- HF-assisted hydrolysis of the Si–O bond in the SiO2 cluster model Si(OH)2F-OSi(OH)3 in aqueous solution, 3 additional explicit waters, etchant concentration 1 mol/L, associative mechanism, alternative to the lowest-energy path located: ωB97M-V/C-PCM//B3LYP-D4 (remark: this method missed its lab check) effective activation Gibbs energy at 25 °C (maximum rise above the lowest preceding minimum, reactants included) 90.0 kJ mol⁻¹
- aqueous cleavage of the Si-Cl bond of Si(OSiH3)2(OH)-Cl (a cluster model of SiO2 with leftover Cl) by acid hydrolysis with H3O⁺, explicit solvation by 3 further H2O, 1 mol dm⁻³ etchant, by an associative mechanism: LC-ωPBE-D3(BJ)/SMD//B3LYP-D4 (remark: this method missed its lab check; probably too high, as the hydronium must stay beside the bond) effective activation Gibbs energy at 25 °C (maximum rise above the lowest preceding minimum, reactants included) 74.5 kJ mol⁻¹, base-10 logarithm of the per-bond Eyring rate in s⁻¹ at 25 °C and an etchant concentration of 1 mol L⁻¹ -0.3
- cleavage of the Si–Si bond in the Si cluster model SiHF2-SiH3 by aqueous HF2⁻, 3 additional explicit waters, etchant concentration 1 mol/L, associative mechanism, alternative to the lowest-energy path located: ωB97M-V/C-PCM//B3LYP-D4 (remark: this method missed its lab check) effective activation Gibbs energy at 25 °C (maximum rise above the lowest preceding minimum, reactants included) 66.9 kJ mol⁻¹
- SiF3–CH3 + HF2⁻(aq) (Si–C cleavage, low-k SiCOH cluster model), 1 further explicit water, etchant at 1 mol/L, an alternative to the lowest path found, associative path: ωB97M-V/C-PCM//B3LYP-D4 (remark: this method missed its lab check; with so few waters the separated reactants lie too high, so the etchant seems too reactive) effective activation Gibbs energy at 25 °C (maximum rise above the lowest preceding minimum, reactants included) 137.8 kJ mol⁻¹
- the aqueous cleavage of the Si-N bond of Si(NHSiH3)(OSiH3)(OH)-NHSiH3 (a cluster model of silicon oxynitride) by HF, 3 further explicit waters, etchant at 1 mol/L, associative path: LC-ωPBE-D3(BJ)/SMD//B3LYP-D4 (remark: this method missed its lab check; ωB97M-V's Si-N barriers are far below those from measured etch rates) effective activation Gibbs energy at 25 °C (maximum rise above the lowest preceding minimum, reactants included) 52.5 kJ mol⁻¹, base-10 logarithm of the per-bond Eyring rate in s⁻¹ at 25 °C and an etchant concentration of 1 mol L⁻¹ 3.6
- Si(CH3)3–OSiH3 + NH2O⁻(aq) (Si–O cleavage, low-k SiCOH cluster model), explicit solvation by 3 further H2O, 1 mol dm⁻³ etchant, by an associative mechanism: ωB97M-V/C-PCM//B3LYP-D4 (remark: this method missed its lab check) effective activation Gibbs energy at 25 °C (maximum rise above the lowest preceding minimum, reactants included) 53.2 kJ mol⁻¹, base-10 logarithm of the per-bond Eyring rate in s⁻¹ at 25 °C and an etchant concentration of 1 mol L⁻¹ 3.5
- Si–N bond cleavage in Si(NH2)2(OH)-NHSiH3 (a silicon nitride cluster model) by HF2⁻ with NH4⁺ in aqueous solution, extra explicit H2O: 3, etchant: 1 mol/L, preassociated, mechanism: associative: ωB97M-V/C-PCM//B3LYP-D4 (remark: this method missed its lab check; probably overstates the barrier, as another protonated group would leave first; ωB97M-V's Si-N barriers are far below those from measured etch rates) effective activation Gibbs energy at 25 °C (maximum rise above the lowest preceding minimum, reactants included) 49.4 kJ mol⁻¹, log10 k (Eyring, per bond, k in s⁻¹, 25 °C, 1 M preassociated etchant) 4.1
- cleavage of the Si–O bond in Si(OH)3-OH by aqueous HF, 1 further explicit water, etchant at 1 mol/L, an alternative to the lowest path found, associative path: LC-ωPBE-D3(BJ)/SMD//B3LYP-D4 (remark: this method missed its lab check) effective activation Gibbs energy at 25 °C (maximum rise above the lowest preceding minimum, reactants included) 83.6 kJ mol⁻¹
- Si–Si bond cleavage in the silicon cluster model Si(SiH3)2(OH)-SiH3 by aqueous HO2⁻ with the O–O bond left intact, explicit solvation by 3 further H2O, 1 mol dm⁻³ etchant, by an associative mechanism: r²SCAN-D4/SMD//B3LYP-D4 (remark: this method missed its lab check) effective activation Gibbs energy at 25 °C (maximum rise above the lowest preceding minimum, reactants included) 57.4 kJ mol⁻¹, base-10 logarithm of the per-bond Eyring rate in s⁻¹ at 25 °C and an etchant concentration of 1 mol L⁻¹ 2.7
- the aqueous oxidation of the Si-Ge bond of Si(GeH3)(OH)2-GeH3 (a cluster model of SiGe) by H2O2 with HF, 3 further explicit waters, etchant at 1 mol/L, its parts already together, an alternative to the lowest path found, multistep oxidation: ωB97M-V/SMD//B3LYP-D4 (remark: this method missed its lab check; ωB97M-V's barriers for Ge and SiGe are far above those from measured etch rates) effective activation Gibbs energy at 25 °C (maximum rise above the lowest preceding minimum, reactants included) 92.1 kJ mol⁻¹
- the aqueous cleavage of the Ge-Ge bond of GeH(GeH3)(SiH3)-GeH3 (a cluster model of SiGe) by F⁻, 3 further explicit waters, etchant at 1 mol/L, direct path with no adduct: ωB97M-V/C-PCM//B3LYP-D4 (remark: this method missed its lab check; ωB97M-V's barriers for Ge and SiGe are far above those from measured etch rates) effective activation Gibbs energy at 25 °C (maximum rise above the lowest preceding minimum, reactants included) 159.7 kJ mol⁻¹, base-10 logarithm of the per-bond Eyring rate in s⁻¹ at 25 °C and an etchant concentration of 1 mol L⁻¹ -15.2
- Si–Si scission by HF2⁻(aq) at Si(OH)F-Si in a Si(100) cluster model (edge site, H-terminated Si10 cage), explicit solvation by 3 further H2O, 1 mol dm⁻³ etchant, by an associative mechanism: LC-ωPBE-D3(BJ)/SMD//B3LYP-D4 (remark: this method missed its lab check) effective activation Gibbs energy at 25 °C (maximum rise above the lowest preceding minimum, reactants included) 58.0 kJ mol⁻¹, base-10 logarithm of the per-bond Eyring rate in s⁻¹ at 25 °C and an etchant concentration of 1 mol L⁻¹ 2.6
- aqueous Si–N bond cleavage in Si(NH2)3-NH2 (Si3N4 cluster model) by H2O with the assistance of NH3, 3 additional explicit waters, etchant concentration 1 mol/L, associative mechanism, alternative to the lowest-energy path located: ωB97M-V/SMD//B3LYP-D4 (remark: this method missed its lab check; ωB97M-V's Si-N barriers are far below those from measured etch rates) effective activation Gibbs energy at 25 °C (maximum rise above the lowest preceding minimum, reactants included) 70.6 kJ mol⁻¹
- breaking of the W-O bond in a cluster model of WO3, WO2(OH)-OWO2OH, on reaction with Cl⁻ in the aqueous phase, with 3 extra explicit water molecules and 1 M etchant, route where the new group first attaches to the metal: LC-ωPBE-D3(BJ)/SMD//B3LYP-D4 (remark: this method missed its lab check; the metal has fewer neighbors than in many solids, so may react far more easily than its film; the metal may hold too few waters; ωB97M-V's barriers on metals are below measured ones; forms with a further bridge, which can be much lower, were left out) effective activation Gibbs energy at 25 °C (maximum rise above the lowest preceding minimum, reactants included) 42.4 kJ mol⁻¹, base-10 logarithm of the per-bond Eyring rate in s⁻¹ at 25 °C and an etchant concentration of 1 mol L⁻¹ 5.4
- the aqueous cleavage of the Si-Ge bond of Si(GeH3)(OH)2-GeH3 (a cluster model of SiGe) by OH⁻ with N(CH3)4⁺, 3 further explicit waters, etchant at 1 mol/L, its parts already together, associative path: PBE0-D3(BJ)/SMD//B3LYP-D4 (remark: this method missed its lab check; ωB97M-V's barriers for Ge and SiGe are far above those from measured etch rates) effective activation Gibbs energy at 25 °C (maximum rise above the lowest preceding minimum, reactants included) 57.3 kJ mol⁻¹, log10 k (Eyring, per bond, k in s⁻¹, 25 °C, 1 M preassociated etchant) 2.8
- the aqueous cleavage of the Si-C bond of Si(CH3)2(OH)-CH3 (a cluster model of a low-k organosilicate) by HF2⁻, 3 further explicit waters, etchant at 1 mol/L, direct path with no adduct: LC-ωPBE-D3(BJ)/SMD//B3LYP-D4 (remark: this method missed its lab check; B3LYP-D4 and ωB97M-V disagree, so the saddle may be misplaced) effective activation Gibbs energy at 25 °C (maximum rise above the lowest preceding minimum, reactants included) 172.5 kJ mol⁻¹, base-10 logarithm of the per-bond Eyring rate in s⁻¹ at 25 °C and an etchant concentration of 1 mol L⁻¹ -17.4
- Si-N bond breaking by H2O (aqueous, Si3N4 cluster model Si(OH)3-NH2), associative pathway in pure water, 6 extra explicit H2O: ωB97M-V/SMD//B3LYP-D4 (remark: this method missed its lab check; ωB97M-V's Si-N barriers are far below those from measured etch rates) effective activation Gibbs energy at 25 °C (maximum rise above the lowest preceding minimum, reactants included) 49.6 kJ mol⁻¹, lg(k/s⁻¹) per bond from Eyring theory in pure H2O at 25 °C 4.1
- the aqueous cleavage of the Ga-As bond of GaCl2(H2O)-AsH2 (a cluster model of GaAs) by OH⁻, 3 further explicit waters, etchant at 1 mol/L, hydrolysis: r²SCAN-D4/SMD//B3LYP-D4 (remark: this method missed its lab check; the metal has fewer neighbors than in many solids, so may react far more easily than its film; the metal may hold too few waters; ωB97M-V's barriers on metals are below measured ones) effective activation Gibbs energy at 25 °C (maximum rise above the lowest preceding minimum, reactants included) 102.5 kJ mol⁻¹, base-10 logarithm of the per-bond Eyring rate in s⁻¹ at 25 °C and an etchant concentration of 1 mol L⁻¹ -5.2
- Si-Ge bond oxidation by CH3CO3H(aq) (SiGe under native oxide, cluster model Si(OSiH3)2(GeH3)-GeH3), stepwise oxidation mechanism, 3 additional explicit waters, etchant concentration 1 mol/L: ωB97M-V/SMD//B3LYP-D4 (remark: this method missed its lab check; ωB97M-V's barriers for Ge and SiGe are far above those from measured etch rates) effective activation Gibbs energy at 25 °C (maximum rise above the lowest preceding minimum, reactants included) 79.4 kJ mol⁻¹, base-10 logarithm of the per-bond Eyring rate in s⁻¹ at 25 °C and an etchant concentration of 1 mol L⁻¹ -1.1, log10 of the bimolecular Eyring rate constant per bond (L mol⁻¹ s⁻¹, 25 °C, dilute limit) -1.1
- aqueous cleavage of the Si-N bond of Si(NH2)3-NHSiH3 (a cluster model of silicon nitride) by NH2OH (by its O), explicit solvation by 3 further H2O, 1 mol dm⁻³ etchant, by an associative mechanism: PBE0-D3(BJ)/SMD//B3LYP-D4 (remark: this method missed its lab check; ωB97M-V's Si-N barriers are far below those from measured etch rates) effective activation Gibbs energy at 25 °C (maximum rise above the lowest preceding minimum, reactants included) 63.6 kJ mol⁻¹, base-10 logarithm of the per-bond Eyring rate in s⁻¹ at 25 °C and an etchant concentration of 1 mol L⁻¹ 1.6
- the aqueous cleavage of the Nb-O bond of NbO(OH)2-ONbO(OH)2 (a cluster model of Nb2O5) by H3PO4, 3 further explicit waters, etchant at 1 mol/L, a path on which the metal first binds the new group: r²SCAN-D4/SMD//B3LYP-D4 (remark: this method missed its lab check; rough, as its top isn't a saddle; the metal has fewer neighbors than in many solids, so may react far more easily than its film; the metal may hold too few waters; ωB97M-V's barriers on metals are below measured ones; forms with a further bridge, which can be much lower, were left out) effective activation Gibbs energy at 25 °C (maximum rise above the lowest preceding minimum, reactants included) 38.7 kJ mol⁻¹, base-10 logarithm of the per-bond Eyring rate in s⁻¹ at 25 °C and an etchant concentration of 1 mol L⁻¹ 6.0
- reaction Si(OSiH3)2(OH)-OSiH3 + HO2⁻ (aq, Si-O cleavage, anion O-O bond kept, SiO2 cluster model), explicit solvation by 3 further H2O, 1 mol dm⁻³ etchant, by an associative mechanism: PBE0-D3(BJ)/SMD//B3LYP-D4 (remark: this method missed its lab check) effective activation Gibbs energy at 25 °C (maximum rise above the lowest preceding minimum, reactants included) 68.6 kJ mol⁻¹, base-10 logarithm of the per-bond Eyring rate in s⁻¹ at 25 °C and an etchant concentration of 1 mol L⁻¹ 0.8
- aqueous Si–O cleavage in a borosilicate glass model (cluster SiF3-OB(OH)3⁻, etchant H3PO4), explicit solvation by 3 further H2O, 1 mol dm⁻³ etchant, by an associative mechanism: r²SCAN-D4/SMD//B3LYP-D4 (remark: this method missed its lab check) effective activation Gibbs energy at 25 °C (maximum rise above the lowest preceding minimum, reactants included) 25.7 kJ mol⁻¹, base-10 logarithm of the per-bond Eyring rate in s⁻¹ at 25 °C and an etchant concentration of 1 mol L⁻¹ 8.3
- Si-Si bond oxidation by H2O2 in water (silicon cluster model SiF3-SiH3), stepwise oxidation mechanism, 3 additional explicit waters, etchant concentration 1 mol/L: ωB97M-V/C-PCM//B3LYP-D4 (remark: this method missed its lab check) effective activation Gibbs energy at 25 °C (maximum rise above the lowest preceding minimum, reactants included) 73.1 kJ mol⁻¹, base-10 logarithm of the per-bond Eyring rate in s⁻¹ at 25 °C and an etchant concentration of 1 mol L⁻¹ 0.0
- H3O⁺-assisted HF attack on SiH(OSiH3)2–OSiH3 (molecular model of hydrogen silsesquioxane) in water with cleavage of the Si–O bond, 1 M pre-complexed etchant, +3 explicit H2O, associative route, alternative to the lowest route found: PBE0-D3(BJ)/SMD//B3LYP-D4 (remark: this method missed its lab check) effective activation Gibbs energy at 25 °C (maximum rise above the lowest preceding minimum, reactants included) 81.3 kJ mol⁻¹
- aqueous cleavage of the Si-Cl bond of Si(OSiH3)2(OH)-Cl (a cluster model of SiO2 with leftover Cl) by F⁻, explicit solvation by 3 further H2O, 1 mol dm⁻³ etchant, by an associative mechanism: PBE0-D3(BJ)/SMD//B3LYP-D4 (remark: this method missed its lab check) effective activation Gibbs energy at 25 °C (maximum rise above the lowest preceding minimum, reactants included) 33.8 kJ mol⁻¹, base-10 logarithm of the per-bond Eyring rate in s⁻¹ at 25 °C and an etchant concentration of 1 mol L⁻¹ 6.9
- reaction in which HF2⁻ cleaves the Zr–N bond of Zr(OH)3-NH2, a model fragment of an oxidised zirconium nitride surface, in an aqueous medium, with 3 extra explicit water molecules and 1 M etchant, route where the new group first attaches to the metal: LC-ωPBE-D3(BJ)/SMD//B3LYP-D4 (remark: this method missed its lab check; the metal has fewer neighbors than in many solids, so may react far more easily than its film; the metal may hold too few waters; ωB97M-V's barriers on metals are below measured ones) effective activation Gibbs energy at 25 °C (maximum rise above the lowest preceding minimum, reactants included) 46.8 kJ mol⁻¹, base-10 logarithm of the per-bond Eyring rate in s⁻¹ at 25 °C and an etchant concentration of 1 mol L⁻¹ 4.6
- aqueous cleavage of the Si-C bond of Si(OH)3-CH2NH2 (a cluster model of a low-k film, as made or after a plasma) by HF, explicit solvation by 3 further H2O, 1 mol dm⁻³ etchant, by an associative mechanism: r²SCAN-D4/SMD//B3LYP-D4 (remark: this method missed its lab check) effective activation Gibbs energy at 25 °C (maximum rise above the lowest preceding minimum, reactants included) 114.3 kJ mol⁻¹, base-10 logarithm of the per-bond Eyring rate in s⁻¹ at 25 °C and an etchant concentration of 1 mol L⁻¹ -7.2
- cleavage of the W–O bond by H2SO4 in water for the WO2(OH)-OWO2OH cluster model of WO3, with 3 extra waters treated explicitly, 1 mol L⁻¹ preassembled etchant, metal first coordinates the incoming group: ωB97M-V/SMD//B3LYP-D4 (remark: this method missed its lab check; a lower path may exist; the metal has fewer neighbors than in many solids, so may react far more easily than its film; the metal may hold too few waters; ωB97M-V's barriers on metals are below measured ones; forms with a further bridge, which can be much lower, were left out) effective activation Gibbs energy at 25 °C (maximum rise above the lowest preceding minimum, reactants included) 50.0 kJ mol⁻¹, log10 k (Eyring, per bond, k in s⁻¹, 25 °C, 1 M preassociated etchant) 4.0
- Si(NH2)3-OSiH3 + F⁻ reaction in water (Si–O cleavage, silicon oxynitride cluster model), explicit solvation by 3 further H2O, 1 mol dm⁻³ etchant, by an associative mechanism: PBE0-D3(BJ)/SMD//B3LYP-D4 (remark: this method missed its lab check) effective activation Gibbs energy at 25 °C (maximum rise above the lowest preceding minimum, reactants included) 69.2 kJ mol⁻¹, base-10 logarithm of the per-bond Eyring rate in s⁻¹ at 25 °C and an etchant concentration of 1 mol L⁻¹ 0.7
- aqueous-phase Si–N bond breaking by NH3 in silicon nitride modeled by the Si(NH2)2(OH)-NHSiH3 cluster, 3 additional explicit waters, etchant concentration 1 mol/L, associative mechanism, alternative to the lowest-energy path located: LC-ωPBE-D3(BJ)/SMD//B3LYP-D4 (remark: this method missed its lab check; ωB97M-V's Si-N barriers are far below those from measured etch rates) effective activation Gibbs energy at 25 °C (maximum rise above the lowest preceding minimum, reactants included) 96.4 kJ mol⁻¹
- the aqueous cleavage of the Si-Si bond of Si(OH)3-SiH3 (a cluster model of silicon) by HF2⁻, 1 further explicit water, etchant at 1 mol/L, associative path: PBE0-D3(BJ)/SMD//B3LYP-D4 (remark: this method missed its lab check; with so few waters the separated reactants lie too high, so the etchant seems too reactive) effective activation Gibbs energy at 25 °C (maximum rise above the lowest preceding minimum, reactants included) 55.2 kJ mol⁻¹, base-10 logarithm of the per-bond Eyring rate in s⁻¹ at 25 °C and an etchant concentration of 1 mol L⁻¹ 3.1